First-principles data

Within DD-RSH-CAM, Pd on Ga's site in zinc-blende GaP [F-43m] (remark: less sure for a partly filled d or f shell; a charge may not be stable) is found to have a (2-/3-) triple acceptor level above the valence band of 2.22 eV and a (2-/3-) triple acceptor level below the conduction band of 0.09 eV.

Within HISS, a vacancy of Hf next to a vacancy of O in monoclinic HfO2 [P21/c] (on the O site with 3 Hf neighbours at a mean 2.08 Å, net spin 1 μB at charge -1 and 0 μB at charge -2) (remark: one charge is never the lowest (negative U); this method missed its lab check) is found to have a (1-/2-) double acceptor level above the valence band of 2.12 eV and a (1-/2-) double acceptor level below the conduction band of 4.46 eV.

Hf on La's site next to Sr on La's site in hexagonal La2O3 [P-3m1] (in its lowest form at each charge) was studied in HSE06 (remark: not checked against measurements), where its (1-/2-) double acceptor level above the valence band equals 4.99 eV.

an extra Co atom in hydrogenated amorphous silicon carbonitride (SiCN:H) with 21% H (mean over cells' lowest sites) was studied in r²SCAN (remark: not checked against measurements; the glass is a bond-switching model; the guest binds to a flaw of the glass in some cells), where its (2+/1+) double donor level above the valence band equals 0.06 eV, its (1+/0) donor level above the valence band equals 1.50 eV and its acceptor ionization energy (0/1-) equals 1.76 eV.

The Sr_Hf defect in HZO (HfZrO4) [P21] (ordered phase of the alloy) was studied in r²SCAN with HSE06 band edges + a polaron self-interaction correction (remark: a charge may not be stable; the host's gap may be too narrow; the carriers probably lie mostly on the host's atoms), where its (1-/2-) double acceptor level above the valence band equals 1.25 eV and its (1-/2-) double acceptor level below the conduction band equals 4.46 eV.

Within HISS, the v_O defect in alpha-beryllium oxide (N↑ − N↓ equivalent to 0 μB at q = 0 and 1 μB at q = -1) (remark: one charge is never the lowest (negative U); this method missed its lab check) is found to have an acceptor ionization energy (0/1-) of 9.38 eV and a (0/1-) acceptor level below the conduction band of 1.46 eV.

Within HSE06, interstitial Ni in zinc-blende ZnS [F-43m] (remark: a lower state may be missing; less sure for a partly filled d or f shell; the host's gap may be too narrow; this method missed its lab check) is found to have a (2+/1+) double donor level above the valence band of 0.40 eV, a (2+/1+) double donor level below the conduction band of 2.98 eV, a (1+/0) donor level above the valence band of 2.27 eV and a donor ionization energy (1+/0) of 1.11 eV.

The Pd_i defect in zinc-blende aluminum phosphide was studied in HSE06 (remark: a lower state may be missing; less sure for a partly filled d or f shell; this method missed its lab check), where its (1+/0) donor level above the valence band equals 0.17 eV and its donor ionization energy (1+/0) equals 2.11 eV.

Within DD-RSH-CAM, the Ce_Al defect in ScAl7N8 [Cm] (ordered alloy, Wyckoff position 2a, coordinated by 4 N at an average distance of 1.91 Å) (remark: less sure for a partly filled d or f shell; not checked against measurements) is found to have a (1+/0) donor level above the valence band of 3.08 eV, a donor ionization energy (1+/0) of 2.92 eV, an acceptor ionization energy (0/1-) of 5.67 eV and a (0/1-) acceptor level below the conduction band of 0.33 eV.

The Mg_Al defect in Ga7AlAs8 [F-43m] (ordered phase of the alloy) was studied in r²SCAN with HSE06 band edges + a hydrogenic model with r²SCAN's band mass (remark: spin-orbit coupling matters here, and is left out; this method missed its lab check), where its acceptor ionization energy (0/1-) equals 0.04 eV and its (0/1-) acceptor level below the conduction band equals 1.45 eV.

Rh_i in amorphous CaMgSi2O6 (averaged over cells with only the lowest-energy site of each counted) was studied in DD-PBE0 on r²SCAN geometries (remark: not checked against measurements; a learned potential made the glass), where its (3+/2+) triple donor level above the valence band equals 2.99 eV, its (2+/1+) double donor level above the valence band equals 4.06 eV, its (1+/0) donor level above the valence band equals 4.98 eV and its acceptor ionization energy (0/1-) equals 5.06 eV.

an extra Ru atom in amorphous AlN (mean over cells' lowest sites) was studied in r²SCAN (remark: not checked against measurements; a learned potential made the glass; charge or spin leaves the guest in some cells), where its (3+/2+) triple donor level above the valence band equals 0.06 eV.